rhombohedral Al2InO6Sc [R3]; PBE; average volume per atom: 10.3 Å³/atom
MgO2Zn, (11-20)-oriented film, thickness ≈ 8 Å, indexed as {110} in the underlying cubic cell; HSE06@PBE; calculated E_gap: 3.68 eV
orthorhombic Cd2Mg2SSeTe2 [Pmm2]; PBEsol; Hill-averaged shear modulus GH: 13.98 GPa; E_VRH: 38.02 GPa; highest Γ-point phonon frequency of the simulation cell: 314.0 1/cm; mixing energy relative to Cd4SSeTe2 and Mg4SSeTe2 in the Pmm2 structure: 0.452 meV/atom
orthorhombic GeSi3W2 (001) surface [Imma], 4.0-Å-thick slab; PBE; calculated E_gap: 0.00 eV